Calculated properties

interstitial Si near the interface of SiO2 on Si(001) (model 3), 5.4 Å on the Si side of interface 1, coordinated by 4 Si at charge +2 and by 4 Si at charge -1; HSE06 hybrid DFT (remark: one site in one model; the defect moves or rebonds away from this site; its depth differs with its charge; this method missed its lab check); defect level (+2/0) above E$_V$ of silicon: 0.53 eV; E$_{CBM}$(Si) − ε(+2/0): 0.60 eV; (+2/0) charge transition level above the VBM of amorphous SiO$_2$: 3.94 eV; trap level (+2/0) below E$_C$ of a-SiO$_2$: 3.53 eV